formula & space group & functional & remark & LiPtSn–MnPtSn mixing energy (F-43m endmembers as reference) [meV/atom] & νH & longitudinal acoustic velocity (polycrystalline average) [km s⁻¹] & polycrystalline transverse sound velocity [km s⁻¹] & ΘD (elastic) [K] \\
\hline
Li₃MnPt₄Sn₄ & P-43m, #215 & PBEsol & not the ground state & 1.055 & 0.402 & 3.551 & 1.439 & 180.9 \\
LiMn₃Pt₄Sn₄ & P-43m, #215 & PBEsol & - & 5.609 & 0.395 & 3.764 & 1.567 & 196.9 \\